DFT results

| Compound | Space group | Case | Method | Remark | Result |
|---|---|---|---|---|---|
| PdAg5Sn2 | Pmm2 | +1% biaxial strain in the (100) plane | DFT (PBE) | doubtful | density of electronic states g(E) within roughly 0.2 eV on either side of the Fermi level 0.284 states/eV per atom; strain-induced change in total energy 1.358 meV atom⁻¹ |
| WTaTe4 | - | freestanding sheet | revPBE | - | density of electronic states g(E) within roughly 0.2 eV on either side of the Fermi level 0.628 states/eV per atom |
| Y2AgGa | P4/mmm | at 6 GPa | DFT (PBEsol) | - | density of electronic states g(E) within roughly 0.2 eV on either side of the Fermi level 0.644 states/eV per atom; ⟨v_F⟩ 3.433 10⁵ m/s |
| ordered Sn0.25Ge0.75 | R3m, #160 | +2% biaxial (11-20) strain at constant perpendicular cell length | PBE+D3(BJ) | - | density of electronic states g(E) within roughly 0.2 eV on either side of the Fermi level 0.080 states/eV per atom; strain-induced change in total energy 7.839 meV atom⁻¹; mean in-plane stress σ_∥ (positive = tensile) 2.254 GPa |
| Al3Cu3Ir2 | P-6m2, #187 | pressure: 2 GPa | DFT (PBE) | - | density of electronic states g(E) within roughly 0.2 eV on either side of the Fermi level 0.409 states/eV per atom |
| Al3Au | Fm-3m, #225 | in the AuGa3 lattice | PBE+D3(BJ) | doubtful | density of electronic states g(E) within roughly 0.2 eV on either side of the Fermi level 0.335 states/eV per atom |
| Al2NiTi | I4/mmm, #139 | - | DFT (PBEsol) | - | density of electronic states g(E) within roughly 0.2 eV on either side of the Fermi level 1.065 states/eV per atom; ⟨v_F⟩ 2.160 10⁵ m/s; DOS spin polarization near E_F 1.82 %; maximum local spin moment 0.152 μ_B |
| ordered Sn0.5Ge0.5 | P3m1, #156 | - | DFT (PBEsol) | - | density of electronic states g(E) within roughly 0.2 eV on either side of the Fermi level 0.116 states/eV per atom |